clean cobalt (0001) surface, ordered monolayer of the carboxylic acid C11H5F17O2 (R-COOH → RCOO* + ½ H2, R = 1H,1H,2H,2H-perfluorodecyl), 3.81 molecules/nm², 2 per cell
functional: optB88-vdW on rev-vdW-DF2 geometries
remark: not checked against measurements; noisy by about 0.05 eV
φ (uncoated substrate): 5.24 eV

bare RuAl(110) surface, ordered monolayer of C6H6O (R-OH → RO* + ½ H2, R = phenyl), 3.19 molecules/nm², 2 per cell
functional: rev-vdW-DF2
remark: not checked against measurements; r2SCAN+rVV10's magnetism here may be an artefact
φ (uncoated substrate): 4.95 eV

bare Au(111), ordered monolayer of the phosphonic acid C12H11O3P (R-PO(OH)2 → RPO3H* + ½ H2, R = biphenyl-4-yl), 3.92 molecules per nm², 2 per cell
functional: optB88-vdW on rev-vdW-DF2 geometries
remark: not checked against measurements; noisy by about 0.05 eV; without the herringbone reconstruction
φ (uncoated substrate): 5.51 eV

clean aluminum (111) surface, ordered monolayer of the sulfonic acid C4H10O3S (R-SO3H → RSO3* + ½ H2, R = butyl), 4.84 molecules/nm², 1 per cell
functional: optB88-vdW on rev-vdW-DF2 geometries
remark: not checked against measurements; noisy by about 0.05 eV
φ (uncoated substrate): 4.26 eV

clean tantalum (110) surface, ordered monolayer of the thiol C7H8S (R-SH → RS* + ½ H2, R = benzyl), 3.72 molecules/nm², 2 per cell
functional: BEEF-vdW on rev-vdW-DF2 geometries
remark: not checked against measurements
φ (uncoated substrate): 5.01 eV

bare tetragonal W<sub>2</sub>N(001), of the β-Mo<sub>2</sub>N type, ordered monolayer of the amine C4H11N (R-NH2 → RNH2*, R = butyl), 3.64 molecules/nm², 2 per cell
functional: r2SCAN+rVV10 on rev-vdW-DF2 geometries
remark: not checked against measurements
φ (uncoated substrate): 3.92 eV

bare Ti(0001), ordered monolayer of the carboxylic acid C11H5F17O2 (R-COOH → RCOO* + ½ H2, R = 1H,1H,2H,2H-perfluorodecyl), 3.37 molecules per nm², 1 per cell
functional: r2SCAN+rVV10 on rev-vdW-DF2 geometries
remark: not checked against measurements; r2SCAN+rVV10's magnetism here may be an artefact
φ (uncoated substrate): 4.63 eV

bare θ-TaN(0001), ending in Ta, ordered monolayer of the amine C6H7N (R-NH2 → RNH2*, R = phenyl), 3.36 molecules per nm², 1 per cell
functional: optB88-vdW on rev-vdW-DF2 geometries
remark: not checked against measurements; noisy by about 0.05 eV
φ (uncoated substrate): 5.26 eV

clean silver (111) surface, ordered monolayer of the sulfonic acid C12H26O3S (R-SO3H → RSO3* + ½ H2, R = dodecyl), 3.47 molecules/nm², 1 per cell
functional: optB88-vdW on rev-vdW-DF2 geometries
remark: not checked against measurements; noisy by about 0.05 eV
φ (uncoated substrate): 4.82 eV

clean rhodium (111) surface, ordered monolayer of the thiol C11H24S (R-SH → RS* + ½ H2, R = undecyl), 4.6 molecules/nm², 2 per cell
functional: optB88-vdW on rev-vdW-DF2 geometries
remark: not checked against measurements; noisy by about 0.05 eV
φ (uncoated substrate): 5.47 eV

clean molybdenum (110) surface, ordered monolayer of the carboxylic acid C8H8O2 (R-COOH → RCOO* + ½ H2, R = benzyl), 4.77 molecules/nm², 2 per cell
functional: BEEF-vdW on rev-vdW-DF2 geometries
remark: not checked against measurements
φ (uncoated substrate): 4.78 eV

bare Cu(110), ordered monolayer of the carboxylic acid C5H10O2 (R-COOH → RCOO* + ½ H2, R = butyl), 4.46 molecules per nm², 2 per cell
functional: rev-vdW-DF2
remark: not checked against measurements
φ (uncoated substrate): 4.72 eV

clean nickel (111) surface, ordered monolayer of the phosphonic acid C8H19O3P (R-PO(OH)2 → RPO3H* + ½ H2, R = octyl), 4.81 molecules/nm², 1 per cell
functional: optB88-vdW on rev-vdW-DF2 geometries
remark: not checked against measurements; noisy by about 0.05 eV
φ (uncoated substrate): 5.39 eV

clean platinum (111) surface, ordered monolayer of the phosphonic acid C6H7O3P (R-PO(OH)2 → RPO3* + H2, R = phenyl), 3.75 molecules/nm², 1 per cell
functional: optB88-vdW on rev-vdW-DF2 geometries
remark: not checked against measurements; noisy by about 0.05 eV
φ (uncoated substrate): 6.00 eV

bare Pd(111), ordered monolayer of the amine C6H7N (R-NH2 → RNH2*, R = phenyl), 4.36 molecules per nm², 2 per cell
functional: rev-vdW-DF2
remark: not checked against measurements; r2SCAN+rVV10's magnetism here may be an artefact
φ (uncoated substrate): 5.56 eV

clean niobium (110) surface, ordered monolayer of the carboxylic acid C11H5F17O2 (R-COOH → RCOO* + ½ H2, R = 1H,1H,2H,2H-perfluorodecyl), 3.72 molecules/nm², 2 per cell
functional: optB88-vdW on rev-vdW-DF2 geometries
remark: not checked against measurements; noisy by about 0.05 eV
φ (uncoated substrate): 4.70 eV

bare β-Mo<sub>2</sub>N(001), ordered monolayer of the amine C8H19N (R-NH2 → RNH2*, R = octyl), 5.54 molecules/nm², 1 per cell
functional: BEEF-vdW on rev-vdW-DF2 geometries
remark: not checked against measurements; r2SCAN+rVV10's magnetism here may be an artefact
φ (uncoated substrate): 4.06 eV

clean iridium (111) surface, ordered monolayer of the carboxylic acid C9H18O2 (R-COOH → RCOO* + ½ H2, R = octyl), 5.24 molecules/nm², 1 per cell
functional: r2SCAN+rVV10 on rev-vdW-DF2 geometries
remark: not checked against measurements
φ (uncoated substrate): 5.64 eV

bare W(110), ordered monolayer of the thiol C6HF5S (R-SH → RS* + ½ H2, R = pentafluorophenyl), 3.54 molecules per nm², 2 per cell
functional: optB88-vdW on rev-vdW-DF2 geometries
remark: not checked against measurements; noisy by about 0.05 eV
φ (uncoated substrate): 5.06 eV

bare RuO<sub>2</sub>(110) surface, ordered monolayer of the carboxylic acid C7H6O2 (R-COOH → RCOO* + H*, R = phenyl, H* on a surface anion), 5.1 molecules/nm², 2 per cell
functional: r2SCAN+rVV10 on rev-vdW-DF2 geometries
remark: not checked against measurements; r2SCAN+rVV10's magnetism here may be an artefact
φ (uncoated substrate): 5.61 eV

bare WC(0001), ending in W, ordered monolayer of the carboxylic acid C9H18O2 (R-COOH → RCOO* + ½ H2, R = octyl), 3.9 molecules/nm², 2 per cell
functional: r2SCAN+rVV10 on rev-vdW-DF2 geometries
remark: not checked against measurements
φ (uncoated substrate): 5.15 eV

bare NiAl(110), ordered monolayer of the amine C8H19N (R-NH2 → RNH2*, R = octyl), 4.33 molecules per nm², 1 per cell
functional: optB88-vdW on rev-vdW-DF2 geometries
remark: not checked against measurements; noisy by about 0.05 eV
φ (uncoated substrate): 4.91 eV